Simulation summary

1. amorphous-phase HfO2, reaction Hf-O + H2O → Hf-OH + H-O of one molecule with one Hf-O bond, single typical site: bond length 2.48 Å, Hf under attack with 7 O neighbors, departing O with 3 Hf neighbors and angles to the bond of 96° and 138°: r²SCAN+rVV10 (remark: this method missed its lab check on reaction energies; a learned potential made the glass; other bonds change too; the search is unsure in glasses with a metal; includes a lasting rearrangement of the glass; the search may have missed a lower form) E(product) − E(empty glass) − E(free molecule) -0.34 eV
2. Re(0001) with 1.0 F/nm² on the terrace, etch step *ReF + *F → ReF2(g) (the Re is an adatom, and takes F from the terrace), in-plane supercell area: 1.05 nm2: r²SCAN+rVV10 (remark: not checked against measurements; the open-shell product is less sure) reaction energy to the separated products 5.66 eV, energy to desorb the gaseous product 5.68 eV
3. splitting of surface-bound SiCl4 into adsorbed SiCl3 and one chlorine adatom on the silicon-terminated (112) face of tetragonal MoSi2 precovered with 7.3 nitrogen atoms per square nanometer, periodic surface cell of 1.24 square nanometres: optB88-vdW//rev-vdW-DF2 (remark: not checked against measurements; the surface itself rearranges; the layer rearranges into a lower form than its reference; the layer has a lower arrangement that the search missed; may include a further rebuilding of the surface) reaction energy E_rxn, non-interacting separate adsorbates -0.96 eV
4. the reaction CH3CHCH* → CH2CHCH* + H* on Al-terminated RuAl(100): rev-vdW-DF2 (remark: not checked against measurements) reaction energy E_rxn, non-interacting separate adsorbates 0.10 eV
5. the reaction CH3CHCH* → CH3CCH* + H* on Al/Co-terminated CoAl(110): r²SCAN+rVV10//rev-vdW-DF2 (remark: not checked against measurements; the slab's lower magnetic state isn't used) reaction energy E_rxn, non-interacting separate adsorbates -0.97 eV
6. clean (111) facet of Cu, reaction [C5H7O2]* + Zr(NMe2)4 → NMe2* + [C5H7O2]Zr(NMe2)3* (Zr(NMe2)4 = tetrakis(dimethylamido)zirconium) at a full inhibitor layer of acetylacetone (enol) (bound by Hacac → C5H7O2* + ½ H2; 2.7 per nm²), 1.48 nm² periodic slab model: r²SCAN+rVV10 (remark: not checked against measurements; a product has no bond to the surface, and might desorb) adsorbed-product state energy with respect to the isolated reactants -1.70 eV
7. the reaction SiH2I2* → SiH2I* + I* on Si-terminated NiSi2(111): RPBE//rev-vdW-DF2 (remark: not checked against measurements) reaction energy E_rxn, non-interacting separate adsorbates -0.99 eV
8. amorphous Si3N4 with 4.3×10¹⁴ cm⁻² NH2 and 4.3×10¹⁴ cm⁻² NH, reaction N-H* + HfCl4 → N-HfCl3* + HCl at a full inhibitor layer of butylamine (bound by BuNH2 → C4H11N*; 1.7 per nm²), less one molecule per cell,, 1.16 nm² periodic slab model: ωB97M-V//r²SCAN+rVV10 (remark: not checked against measurements; its edge-sharing tetrahedra may be unusually reactive; one patch of a glass that a learned potential made; the slab has a lower form) reaction energy including product desorption, relative to the separated reactants -1.19 eV
9. reaction MoCp(CO)2(NO)* + O* → Mo(CO)2(NO)* + cyclo[CH(O)CHCHCHCH]* on Mo(110): r²SCAN+rVV10//rev-vdW-DF2 (remark: this method puts whole depositions too far uphill) reaction energy E_rxn, non-interacting separate adsorbates 1.86 eV
10. clean Si(001)-2×1, with its top layer of Ge, reaction In (second layer) + Ge (top layer) → In (top layer) + Ge (second layer) (direct exchange between the top two layers; the two bonded atoms swap places directly, with no adatom or vacancy to help), 2.36 nm² cell: RPBE//r²SCAN+rVV10 (remark: not checked against measurements) reaction energy ΔE -0.68 eV
11. *C2H6 → *C2H5 + *H on NbSi2(10-12) (Si-terminated): rev-vdW-DF2 (remark: not checked against measurements) reaction energy E_rxn, non-interacting separate adsorbates -0.42 eV
12. (0001) surface of wurtzite CoO bearing 5.7 bridging OH groups per square nanometre, representing cobalt native oxide, reaction HfCl4 → HfCl3* + Cl* at a full inhibitor layer of acetic acid (bound by AcOH + OH* → C2H3O2* + H2O; 5.7 per nm²), 1.40 nm² periodic slab model: r²SCAN+rVV10 (remark: not checked against measurements; in the adsorbed product the ligand only bridges to the surface) adsorbed-product state energy with respect to the isolated reactants 0.03 eV